Simulation summary

When a (1 1 4)-oriented surface of SnZnCuAgTe4 [#82] is calculated with r2SCAN+rVV10 (remark: may be polar), the surface energy is 0.52 J/m². When a (2 1 1)-oriented surface of double perovskite InBa2SbO6 is calculated with r2SCAN, the surface energy is 1.44 J/m². When a (1 3 0)-oriented surface of Ti4BN2 [#63] is calculated with r2SCAN, the surface energy is 2.10 J/m². When a (2 1 1)-oriented surface of SnV3 [#223] is calculated with r2SCAN, the surface energy is 1.95 J/m². We ran r2SCAN on a (1 1 1)-oriented surface of InNi2Gd2 [#65] and found that its surface energy is 1.15 J/m². We ran r2SCAN on a (1 1 0)-oriented surface of TaTiGaO6 [#102] and found that its surface energy is 0.83 J/m². When a (0 0 1)-oriented surface of InCu3 [#59] is calculated with r2SCAN, the surface energy is 0.98 J/m². We ran r2SCAN+D4 on a (1 0 0)-oriented surface of ordered Bi2Te2.5S0.5 [#8] and found that its surface energy is 0.12 J/m². We ran r2SCAN+rVV10 on the (01-12) surface of Ca2Au10Bi3 [R3m] and found that its surface energy is 1.03 J/m². We ran r2SCAN+rVV10 on the (110) surface of LiBi4Nb3O14 [C2/c] and found that its surface energy is 0.94 J/m². When a (1 0 0)-oriented surface of Zr4ScN4 [#87] is calculated with r2SCAN, the surface energy is 1.96 J/m². We ran r2SCAN+rVV10 on a (10-17)-oriented surface of In3S [#166] and found that its surface energy is 0.50 J/m². When a (0 2 1)-oriented surface of TaLu3O7 [#20] is calculated with r2SCAN, the surface energy is 1.27 J/m². We ran r2SCAN on the (100) surface of TiPt4Zn3 [Pmma] and found that its surface energy is 1.44 J/m². When a (1 1 2)-oriented surface of Cd5Ca2 [#72] is calculated with r2SCAN, the surface energy is 0.66 J/m². When the (211) surface of BiAlSeCl4 [I-4] is calculated with r2SCAN+rVV10, the surface energy is 0.24 J/m². We ran r2SCAN+rVV10 on the (11-2) surface of Au2InTe3 [Cc] and found that its surface energy is 0.41 J/m². We ran r2SCAN on a (1 1 3)-oriented surface of NiMg3Si3 [#12] (nonmagnetic calculation) and found that its surface energy is 0.97 J/m². We ran r2SCAN on a (1 1 0)-oriented surface of NbTi2La2CsO10 [#99] and found that its surface energy is 1.13 J/m². When a (1 1 1)-oriented surface of η-Co3W3N is calculated with r2SCAN, the surface energy is 2.68 J/m². When a (11-22)-oriented surface of Mn2TlCl6 [#162] is calculated with r2SCAN+U+rVV10 (remark: perhaps lowered by a distortion), the surface energy is 0.33 J/m². We ran r2SCAN+rVV10 on a (0001)-oriented surface of CuGeAsS [#160] and found that its surface energy is 0.49 J/m². We ran r2SCAN on a (11-20)-oriented surface of SrSb4O11 [#182] and found that its surface energy is 1.34 J/m². When a (1 0 0)-oriented surface of chalcopyrite BeSiP2 is calculated with r2SCAN, the surface energy is 1.36 J/m². We ran r2SCAN+rVV10 on a (0 1 0)-oriented surface of SnIn5As3Te [#1] and found that its surface energy is 0.69 J/m². When a (1 0 2)-oriented surface of GaMn3Cr2 [#123] is calculated with r2SCAN, the surface energy is 1.57 J/m². We ran r2SCAN+rVV10 on a (3 1 1)-oriented surface of Pb2Ag3Cl7 [#36] and found that its surface energy is 0.31 J/m². We ran r2SCAN+rVV10 on a (2 1 1)-oriented surface of laughing gas (N2O) [#62] and found that its surface energy is 0.10 J/m². When a (01-18)-oriented surface of Co8Hf3Sc [#160] is calculated with r2SCAN, the surface energy is 2.54 J/m². We ran r2SCAN on a (0 1 5)-oriented surface of Pd2Co [#71] and found that its surface energy is 1.69 J/m². When a (2 1 1)-oriented surface of B2 RhSc [#221] is calculated with r2SCAN, the surface energy is 1.97 J/m². We ran r2SCAN+rVV10 on a (1 1 2)-oriented surface of stannite HgCu2GeTe4 and found that its surface energy is 0.48 J/m².